First-principles data

TiCo3Zn2 (No. 123) was studied in HSE, where its bulk modulus equals 181 GPa.